Calculated properties

r²SCAN+rVV10 gives the reaction O-H* + O-Pd(hfac)* → (O)2Pd* + Hhfac (later ligand exchange; following O-H* + Pd(hfac)2 → O-Pd(hfac)* + Hhfac; the grafted Pd is bonded to one O and one OH of the surface) on amorphous SiO2 with 4.1 OH per nm² (1.45 nm² cell) (remark: this method missed its lab check on barriers; may be largely strain; one patch of a glass that a learned potential made; the path ends above the lowest product, and the step's own rise may be far lower) an effective activation barrier E_eff (maximum height of any state above any preceding state, desorption included) of 3.59 eV.

BEEF-vdW on rev-vdW-DF2 geometries gives an ordered monolayer of the amine C12H27N (R-NH2 → RNH2*, R = dodecyl) on clean NiAl(110) (4.33 molecules/nm², 1 per cell) (remark: this kind of calculation missed its lab check; such changes were mostly too negative) an overlayer-induced change in work function ΔW of -2.90 eV.

r²SCAN predicts that Ni at the Σ9 (111)/(-1-15)[1-10] asymmetric tilt grain boundary in fcc Cu (substituting on the most compressed Cu site, one solute atom per 1.00 nm²) (remark: this method missed its lab check) has an E_seg vs. substitutional solute in bulk Cu (E_seg < 0: segregation favored) of 0.00 eV.

optB88-vdW//rev-vdW-DF2 predicts that MoH2Cp2* → MoH2(Cp)* + (Cp)* on Mo(110) precovered with 11.4 O per nm² (periodic surface cell of 1.75 square nanometres) (remark: the same calculation in rev-vdW-DF2 missed its lab check on clean surfaces' barriers; the layer has a lower arrangement that the search missed; the barrier may be far too high, as the path may not begin at the reactant's lowest pose; the saddle has no imaginary mode on a rigid slab; the layer rearranges into a higher form than its reference, and a lower one may exist; the clean surface was searched harder than the layer) has a ΔE_TS relative to the clean surface (gas-phase reference for both) of 2.74 eV.

optB86b-vdW on r²SCAN geometries predicts that Ag diffusion via vacancies in intermetallic OsAl (Pm3̄m, No. 221) (substitutional on the Os site, paired with an Os vacancy, chemical potentials limited by the elemental phases or spontaneous vacancy formation, competing compounds neglected) (remark: the same calculation in r2SCAN missed its lab check; an upper bound; diffusion in real samples may be far faster) has an Os-rich activation energy for diffusion via equilibrium vacancies of 4.08 eV and an Al-rich activation energy for diffusion via equilibrium vacancies of 3.34 eV.

RPBE on rescaled r²SCAN geometries predicts that a free-standing 0.58 nm diameter [001] nanowire of Ru2Si (Pnma) (15 atoms per repeat, as Ru10Si5) (remark: this method missed its lab check on elements' work functions; partly reconstructed from the ideal cut) has an electron work function of 4.42 eV.

r²SCAN on r²SCAN+rVV10 geometries predicts that a C atom (in C3H7O; bonded to 3 H and C; one of 2 alike) of reacted iPrOH (split into C3H7O (on Ta) and H (on Ta)) on pristine tantalum (110) substrate (surface coverage 0.81 nm⁻²) (remark: other products may be lower) has a C Bader charge (ground state) of 0.01 e, an atoms-in-molecules (AIM) charge on C with the core vacancy present and its charge counted of -1.15 e and a core-hole-induced increase in the adsorbate's Bader electron count (overestimates CT) of 0.34.

r²SCAN on r²SCAN+rVV10 geometries gives the reaction Na-O + H2 → Na-H + H-O of one molecule with one Na-O bond in a-Na₂Si₂O₅ (attack at Na in 5-fold O coordination, breaking a typical 2.24 Å bond to O, which has 1 Si and 3 Na nearest neighbors and bond angles of 86°, 116° and 120° with that bond) (remark: barely checked against measurements; a learned potential made the glass; other bonds change too; probably about 0.2 eV too low, to judge by coupled cluster on molecules; the search is unsure in glasses with a metal; the attacked bond doesn't fully break) an energy barrier relative to the most stable pre-reaction complex at the bond of 0.77 eV.

DD-PBE0 gives an interstitial N₂ molecule in amorphous In-Ga-Zn oxide (In:Ga:Zn = 1:3:2) (averaged over sites bordering voids) (remark: a learned potential made the glass; not checked against measurements; a lower hop is often missed; one hop doesn't show how mobile it is) a lowest single-hop migration barrier of N₂ in charge state 0 of 1.77 eV.

ωB97M-V//r²SCAN+rVV10 predicts that the reaction SrI* + F* + SiI4(g) → SrI2* + SiFI3(g) at a top Sr atom (originally bonded to 7 F) on SrF2(111) (1.29 nm² cell) (remark: not checked against measurements; a state may be metastable) has a reaction energy of the ligand's uptake of -0.67 eV.

PBEsol ΔSCF on r²SCAN+rVV10 geometries predicts that a C atom (in C4H13N2Si; bonded to 3 H and N; one of 4 alike) of the adsorbed product of the step N-H* + SiH(NMe2)3 → N-SiH(NMe2)2* + HNMe2 on TiN(111) with a complete NH monolayer at the would-be N positions (surface coverage 1.08 nm⁻²) (remark: not checked against measurements; an idealized termination; the product may have lower forms; the hole is probably overscreened in this small cell) has an E_B(C 1s) + Φ(adsorbate-free surface) − E_B(C 1s, C bonded to 3 H and N in gas-phase SiH(NMe2)3) of -1.74 eV.

r²SCAN ΔSCF on r²SCAN+rVV10 geometries gives a C atom (in C2H5; bonded to 2 H and C, and to Ge of the surface) of reacted GaEt3 (split into C4H10Ga (on Ge) and C2H5 (on Ge)) on bare Ge(100), with buckled dimers (p(2×2)) (coverage 0.78 per nm²) (remark: not checked against measurements; other products may be lower) a C 1s core-level shift vs. C bonded to 2 H, C and Ga in gas-phase GaEt3 of -0.74 eV, an initial-state C 1s shift relative to C bonded to 2 H, C and Ga in triethylgallium vapour of 1.20 eV and a final-state (screening) part of the C 1s shift (relative to C bonded to 2 H, C and Ga in gaseous GaEt3) of -1.94 eV.

HSE gives the (O_S–P_S) defect complex in 2H-molybdenum(IV) sulfide (P6₃/mmc, No. 194) (2H polytype, at the measured lattice, charge -1, C3v symmetry, local vibrational mode: the highest of 3) a harmonic vibrational frequency of 567 cm⁻¹.

PBEsol on HSE06 geometries predicts that the (F_O–Ti_Hf) defect complex in monoclinic hafnium dioxide (charge -1, spin 1, on the O site with 3 Hf at a mean 2.08 Å, about C1 symmetry, nucleus: Ti with 6 O at 2.13 to 2.34 Å and 1 F at 2.22 Å, part of the defect and with the most spin) (remark: transition-metal guests' couplings missed their lab check; much of the isotropic part may be the PAW potential's error; the orbital term is left out, and may be large) has an isotropic HFCC of titanium-47 of 30.1 MHz.

rev-vdW-DF2 predicts that the band of the Mo-O stretch of O bonded to Mo and Sn (one mode per cell) at the reacting site after the step MoO2Cl2 → MoO2Cl* + Cl* on adsorbate-free rutile SnO₂(110) (slab model with a cell area of 1.3 nm²) (remark: such values missed their lab check in r2SCAN+rVV10; the product may have lower forms) has a harmonic frequency of 769 cm⁻¹.

HSE06 on r²SCAN geometries gives a Zn atom (bonded to 3 O; to 4 O without the defect; 2.42 Å from the defect) at an O vacancy holding one H (charge +1; as H on metal; the missing O was bonded to 1 Ga and 2 Zn; nearest metals Ga at 1.8 Å, Zn at 1.9 Å, Zn at 2.4 Å, Zn at 3.3 Å and Zn at 3.6 Å) in amorphous Ga-Zn oxide (Ga:Zn = 1:5) (remark: such values missed their lab check; a learned potential made the glass) a ⁶⁷Zn C_Q of -62.9 MHz.

TASK on r²SCAN+rVV10 geometries predicts that 2H-MoS₂:Cl (P63/mmc, [Cl] = 5.8×10²⁰ cm⁻³, 1.56% of S sites) (layered bulk, q = 0 dopants in a periodic supercell, cell fixed at the host r2SCAN+rVV10 lattice, dopant site m, spin-orbit coupling not included) (remark: not checked against measurements; another form is close in energy, and other methods may prefer it) has a total spin moment per impurity of 1 μB, a Cl magnetic moment of 0.07 μB and a magnetic moment on the ligands of Cl of 0.95 μB.

r²SCAN on r²SCAN+rVV10 geometries predicts that 2H-MoS₂:Sb (P63/mmc, [Sb] = 7.7×10²⁰ cm⁻³, 2.08% of S sites) (layered bulk crystal, periodic neutral dopants, pristine r2SCAN+rVV10 cell, no SOC) (remark: not checked against measurements) has a separation of the K conduction valley above the conduction band edge in the pristine host of 0.064 eV and a variation with doping of E_c,K − E_CBM of 0.049 eV.

detailed balance with unit sticking on r²SCAN+rVV10//rev-vdW-DF2 predicts that CH3Br adsorbed on W(110) (remark: the same calculation in rev-vdW-DF2 missed its lab check on binding energies) has a log10 k_des(200 °C) in s⁻¹ of 5.1, a log10 k_des(300 °C) in s⁻¹ of 6.8 and a log10 k_des(400 °C) in s⁻¹ of 8.0.

ωB97M-V//ωB97X-D3(BJ) predicts that an intermediate in the gas-phase formation of YHCl₂ and SiHCl₃ from YCl₃ and SiH₂Cl₂ via ligand exchange (spin singlet, original and newly formed bonds coexisting) (remark: not checked against measurements) has an enthalpy at 298 K with respect to the infinitely separated reactants of 38.6 kJ/mol.

HSE predicts that Mg on Al's site next to Ti on Al's site in wurtzite AlN (P63mc) (in its lowest form at each charge) (remark: not checked against measurements) has a change in defect formation energy at -1.5% volumetric strain under hydrostatic deformation, charge state 0 of 143 meV, a change in defect formation energy at +1.5% volumetric strain under hydrostatic deformation, charge state 0 of -140 meV, a strain-induced shift in formation energy under -2% in-plane biaxial strain on (001), charge state q = 0 of 371 meV, a strain-induced shift in formation energy under +2% in-plane biaxial strain on (001), charge state q = 0 of -395 meV, a change in defect formation energy at -1% strain under uniaxial stress along [100] for charge state 0, most favorable orientation of 66 meV and a change in defect formation energy at +1% strain under uniaxial stress along [100] for charge state 0, most favorable orientation of -71 meV.

GGA-PBEsol predicts that the band of the less bonded N-H stretch of hydrogen-bonded NH2 bonded to Hf and Si (one mode per cell) at the reacting site after the step N-H* + HfI4 → N-HfI3* + HI on β-Si3N4(0001) with 6.0 NH2 and 6.0 NH per nm² (1.5 nm² cell) (remark: not checked against measurements; the product may have lower forms; rough, from few k-points) has an in-plane IR intensity per cell (x + y) of 73 km/mol.

r²SCAN gives interstitial hydrogen in amorphous indium silicon oxide (In:Si = 14:1) (charge state -1, H bonded to two In atoms (1.86 and 1.90 Å), closest O 2.31 Å away from H) (remark: a learned potential made the glass; this method's wavenumbers just missed their lab check) an ω_max of H (harmonic) of 1478 cm⁻¹ and a net atomic charge of H from Bader analysis of -0.43 e.

rev-vdW-DF2 predicts that Re single adatom on wurtzite-structure ZnO (101̄0), no adsorbates (unreacted on the surface) (remark: the same calculation in r2SCAN+rVV10 missed its lab check; rests on an intact structure that is metastable against reacting with the surface) has an adatom adsorption energy vs. free atom, sign chosen so that positive means bound of 1.89 eV.

r²SCAN gives a Zn atom (bonded to 3 O and 1 H; to 4 O without the defect; 1.90 Å from the defect) at an O vacancy holding one H (charge +1; as H on metal; the missing O was bonded to 1 Ga and 2 Zn; nearest metals Ga at 1.7 Å, Zn at 2.0 Å, Zn at 2.2 Å, Zn at 2.9 Å and Zn at 3.8 Å) in amorphous Ga-Zn-O with Ga:Zn = 1:1 (remark: not checked against measurements; a learned potential made the glass; without the cell's charged background, about 0.2 eV higher per unit of positive charge; with the core hole its sign may differ) a ΔE_B(Zn 1s, initial state) with respect to the pristine-film Zn average of 0.46 eV and a Zn 1s binding energy shift in the initial-state approximation, relative to the same atom without the defect of 1.26 eV.

RPBE//rev-vdW-DF2 gives the loss of one I atom from adsorbed CH₃CH₂I to the Ru(0001) surface, leaving C₂H₅* and I*, at a fluorine precoverage of 11.8 atoms per nm² (periodic surface cell of 1.02 square nanometres) (remark: not checked against measurements; the layer rearranges into a higher form than its reference, and a lower one may exist) a ΔE_rxn (species adsorbed separately) of 1.08 eV.

r²SCAN+rVV10 on rescaled rev-vdW-DF2 geometries predicts that H in place of one Ta atom 4.2 Å below the Si-terminated TaSi2(10-12) surface (H sits at the side of the vacancy, whose formation is included) (remark: the same calculation in rev-vdW-DF2 missed its lab check on pure metals) has a substitution energy of H for Ta, H from gaseous ½ H₂, Ta returned to solid Ta of 4.28 eV.

r²SCAN+rVV10 gives Zr(NEtMe)4 adsorbed on bare Al(111) (undissociated, 0.69 molecules/nm²) a Δφ upon adsorption of -1.23 eV.

HSE06 on r²SCAN geometries gives an extra Ni atom in hydrogenated amorphous carbon (a-C:H) with 36% H (charge +2, Fermi level at mid-gap, mean over cells' lowest sites) (remark: not checked against measurements; the glass is a bond-switching model; charge or spin leaves the guest in some cells; an electronic state is unsure) a solution energy relative to a free nickel atom of 1.39 eV.

r²SCAN on HSE06 geometries predicts that K_Ga in beta-gallia (charge +1, spin 3/2, on the Ga site with 4 O at a mean 1.84 Å, about C1 symmetry, nucleus: O with 2 Ga at 1.86 to 1.88 Å and 1 K at 2.31 Å, 3.84 Å from the atom with the most spin) (remark: a lower, rearranged state exists; the sign means little, as η is near 1) has a ¹⁷O quadrupole coupling constant of 10.5 MHz.

binary-encounter-Bethe (BEB) theory on G0W0 levels//ωB97X-D3(BJ) predicts that gaseous CF2ICF2I (name: tetrafluoro-1,2-diiodoethane) (remark: not checked against measurements) has a Maxwellian-averaged ionization rate coefficient at an electron temperature of 2 eV of 4.8e-16 m³/s, a Maxwellian-averaged ionization rate coefficient at an electron temperature of 3 eV of 3.8e-15 m³/s, a Maxwellian-averaged ionization rate coefficient at an electron temperature of 5 eV of 2.4e-14 m³/s and a Maxwellian-averaged ionization rate coefficient at an electron temperature of 10 eV of 1.2e-13 m³/s.

HISS gives the C_O-H complex near the amorphous Al₂O₃/bixbyite In₂O₃(001) interface (site in bixbyite In₂O₃, depth 6.2 Å, origin at interface 1) (remark: one site in one model; a metastable level in HSE06; includes a wider rearrangement of the stack; the same calculation in HSE06 missed its lab check) a +3/+2 thermodynamic transition level with respect to the VBM of bixbyite In₂O₃ of 3.50 eV.